At the HSE06 hybrid DFT level, rhombohedral Rb3Ag3Sb2 (R-3m, rhombohedral) shows a theoretical least direct gap of 1.89 eV, a density of 4.88 g/cm³ and an energy above competing phases of -55 meV/atom.

At the HSE06 hybrid DFT level, rhombohedral TmLuS3 (R3, rhombohedral) (remark: 4f levels left out) shows a theoretical least direct gap of 3.55 eV.

At the r2SCAN meta-GGA level, orthorhombic Ca3InSb3 (Pnma, orthorhombic) shows a theoretical least direct gap of 0.46 eV and a theoretical band gap with spin-orbit coupling of 0.29 eV.

According to r2SCAN+U, monoclinic CoMnO3(OH) (Pm, monoclinic) has a theoretical least direct gap of 1.53 eV.